Simulation summary

1. Pt2Pd2GeSi3 in Pm: r²SCAN ΔEf -0.6 eV atom⁻¹